With r2SCAN+U, we obtain for Ni3 O6 Pb1 (P-1, no. 2) a density of 6.76 g/cm³ and an energy above competing phases of 180 meV/atom.

With GGA-PBE, we obtain for Al1 Gd2 Os2 (Cmmm, no. 65) a density of 10.43 g/cm³, an energy above competing phases of 135 meV/atom, a cohesive energy of 5.73 eV/atom and a states at Fermi level of 0.95 per eV per atom.

With GGA-PBE, we obtain for Ir1 Os1 Ta1 Zn1 (F-43m, no. 216) a bulk modulus of 258 GPa.

With r²SCAN, we obtain for CaZnNH (P3m1) an energy above competing phases of 129 meV/atom.

With PBEsol+DMFT at 600 K, we obtain for La2Mn2O5 (Cmcm) (double counting: following, kelvin: 600) a magnetic ions' share of the states at the poorer edge of the gap by DMFT, taken as 0 if there is no gap or a wide band sets it of 3 % and a mean lasting moment of the Mn atoms by DMFT of 4.8 μB.

With r²SCAN, we obtain for Al3 Be1 Mn4 (P4/mmm, no. 123) a theoretical band gap of 0.00 eV.

With HSE, we obtain for Ca3 Mo1 O6 (R-3, no. 148) a theoretical least direct gap of 4.02 eV.

Calculations on S2 Si1 (P41212, no. 92) with HSE yield a theoretical least direct gap of 3.87 eV.

Calculations on ThAu2Ge2 (C2/m) with r²SCAN yield a density of 12.33 g/cm³, an energy above competing phases of 41 meV/atom, a cohesive energy of 4.61 eV/atom and a states at Fermi level of 0.23 per eV per atom.

Calculations on YNI (C2/m) with r2SCAN+rVV10 yield an energy of formation of -1.46 eV per atom.

With r²SCAN, we obtain for Ca1 F5 Ti1 (C2/c, no. 15) (remark: the magnetic order is undecided) a net moment of 0.14 μB per atom.

Calculations on Al1 Fe1 Pd2 (I4/mmm, no. 139) with r²SCAN yield an energy of formation of -0.50 eV per atom.